Computed values

bare Ru(0001), reaction HfCp2Me2 → Hf(C5H5)Me2* + C5H5* (HfCp2Me2 = bis(cyclopentadienyl)dimethylhafnium) at a full inhibitor layer of acetic acid (bound by AcOH → C2H3O2* + ½ H2; 7.6 per nm²), less one molecule per cell,, 1.57 nm² cell, gas at 10 Pa by transition-state theory on rev-vdW-DF2//r²SCAN+rVV10 (remark: not checked against measurements; a surface atom is drawn up, over an unknown barrier; from a constrained structure, not a true saddle; its electronic state is in doubt; with estimated vibrations) -> log10 of the rate constant of the reaction from the adsorbed state in s⁻¹ (250 °C) -49.3
amorphous SiO2 with 4.1 OH per 100 Å² of surface, reaction O-[C3H9Si]* + Co(iPr-amd)2 → O-Co(iPr-amd)* + [C3H9Si]iPr-amd (Co(iPr-amd)2 = bis(N,N'-diisopropylacetamidinato)cobalt) at a full inhibitor layer of (dimethylamino)trimethylsilane (bound by SiMe3(NMe2) + H* → SiC3H9* + C2H7N; 2.8 per nm²), 1.45 nm² cell, gas at 10 Pa by transition-state theory on ωB97M-V//r²SCAN+rVV10 (remark: not checked against measurements; a higher saddle may lie on the way; from a constrained structure, not a true saddle; one patch of a glass that a learned potential made; the slab has a lower form; with estimated vibrations) -> log10 of the rate constant of the reaction from the adsorbed state in s⁻¹ (250 °C) -16.1
amorphous HfO2 with 6.7 OH per 100 Å² of surface, reaction O-[C4H12NSi]* + MoO2Cl2 → O-MoO2Cl* + [C4H12NSi]Cl at a full inhibitor layer of bis(dimethylamino)dimethylsilane (bound by SiMe2(NMe2)2 + H* → SiC4H12N* + C2H7N; 1.7 per nm²), less one molecule per cell,, 1.19 nm² cell, gas at 10 Pa by transition-state theory on optB88-vdW//r²SCAN+rVV10 (remark: not checked against measurements; one patch of a glass that a learned potential made; with estimated vibrations) -> log10 of the rate constant of the reaction from the adsorbed state in s⁻¹ (400 °C) -1.5
bare TiN(100), reaction SiH3(NSi2H6) → SiH3* + NSi2H6*, 1.16 nm² cell, gas at 10 Pa by transition-state theory on rev-vdW-DF2//r²SCAN+rVV10 (remark: this method missed its lab check on sticking probabilities; from a constrained structure, not a true saddle; with estimated vibrations) -> log10 of the rate constant of the reaction from the adsorbed state in s⁻¹ (250 °C) 12.2
clean (110) surface of tungsten, reaction [C4H9S]* + Ru(tmm)(CO)3 → [C4H9S]Ru(tmm)(CO)2* + CO (Ru(tmm)(CO)3 = tricarbonyl(trimethylenemethane)ruthenium) at a full inhibitor layer of butanethiol (bound by BuSH → C4H9S* + ½ H2; 6.1 per nm²), 1.48 nm² cell, gas at 10 Pa by transition-state theory on rev-vdW-DF2//r²SCAN+rVV10 (remark: not checked against measurements; from a constrained structure, not a true saddle; with estimated vibrations) -> log10 of the rate constant of the reaction from the adsorbed state in s⁻¹ (250 °C) -71.8
clean (111) surface of copper, reaction Ru(tmm)(CO)3 → Ru(CO)3* + tmm* (Ru(tmm)(CO)3 = tricarbonyl(trimethylenemethane)ruthenium) at a full inhibitor layer of butyltrihydroxysilane (bound by Si(nBu)(OH)3 → SiC4H11O3* + ½ H2; 5.4 per nm²), 1.48 nm² cell, gas at 10 Pa by transition-state theory on optB88-vdW//r²SCAN+rVV10 (remark: not checked against measurements; a surface atom is drawn up, over an unknown barrier; from a constrained structure, not a true saddle; its electronic state is in doubt; the reference layer relaxed to a lower form; with estimated vibrations) -> log10 of the rate constant of the reaction from the adsorbed state in s⁻¹ (250 °C) -22.2
amorphous Al2O3 with 7.2 OH per 100 Å² of surface, reaction O-H* + HfCl4 → O-HfCl3* + HCl at a full inhibitor layer of butylphosphonic acid (bound by BuPO3H2 + OH* → PC4H10O3* + H2O; 5.4 per nm²), less one molecule per cell,, 1.11 nm² cell, gas at 10 Pa by transition-state theory on optB88-vdW//r²SCAN+rVV10 (remark: not checked against measurements; from a constrained structure, not a true saddle; one patch of a glass that a learned potential made; the products lie above the transition state; the reference layer relaxed to a lower form; the slab has a lower form; the top may be a constrained point on the way into the layer; with estimated vibrations) -> log10 of the rate constant of the reaction from the adsorbed state in s⁻¹ (250 °C) 5.3
Si3N4 (amorphous, 4.3 F and 4.3 NH per nm² of surface), reaction N-H* + Ru(PhEt)(Et-chd) → N-Ru(Et-chd)(PhEt·H)* (Ru(PhEt)(Et-chd) = (1-ethyl-1,4-cyclohexadiene)(ethylbenzene)ruthenium), 1.16 nm² cell, gas at 10 Pa by transition-state theory on rev-vdW-DF2//r²SCAN+rVV10 (remark: this method missed its lab check on sticking probabilities; a higher saddle may lie on the way; a lower path may exist; crowded by its periodic images; its edge-sharing tetrahedra may be unusually reactive; one patch of a glass that a learned potential made; the slab has a lower form; with estimated vibrations) -> log10 of the rate constant of the reaction from the adsorbed state in s⁻¹ (250 °C) -7.0